{"compound": "CoNbO4", "space_group": "C2/m, monoclinic", "system": "(100) slab, 11.5 Å film", "method": "DFT-PBEsol", "remark": "doubtful: the cells may differ in a second way, such as a distortion that only some of them made, so their differences needn't come from the stated change", "surface formation energy [J/m^2]": 1.58}
{"compound": "θ-Al2O3", "space_group": "C2/m", "system": "(110) surface, 8.5 Å film", "method": "DFT (LDA)", "remark": "doubtful: it includes the strain energy of another functional's geometry", "surface formation energy [J/m^2]": 2.24, "experimental value": "Al2O3 (phase not stated): mean surface energy 0.905 J/m² (face)"}
{"compound": "orthorhombic nickel monosilicide", "space_group": "Pnma, orthorhombic", "system": "(001) slab, 11.2 Å film", "method": "PET-OMAD-S (machine-learned potential)", "surface formation energy [J/m^2]": 1.98}
{"compound": "CoFe", "space_group": "Pm-3m, cubic", "system": "(110) slab, 11.7 Å film", "method": "PET-OMat-S (machine-learned potential)", "surface formation energy [J/m^2]": 2.31}
{"compound": "SnGe2SeTe2", "space_group": "P3m1, trigonal", "system": "(11-20) slab, 6.2 Å film", "method": "PET-OMAD-S (machine-learned potential)", "surface formation energy [J/m^2]": 0.49}
{"compound": "SrCaF4", "space_group": "P4/mmm, tetragonal", "system": "(101) slab, 12.9 Å film", "method": "DFT-PBEsol", "surface formation energy [J/m^2]": 0.38}
{"compound": "Pb5S4Se", "space_group": "I4/mmm, tetragonal", "system": "(110) slab, 11.8 Å film", "method": "PET-MAD-S 1.6 (machine-learned potential)", "surface formation energy [J/m^2]": 0.16}
{"compound": "alpha-germanium(II) telluride", "space_group": "R3m, rhombohedral", "system": "(11-20) slab, 12.5 Å film", "method": "MACE-MPA-0 (machine-learned potential)", "surface formation energy [J/m^2]": 0.26}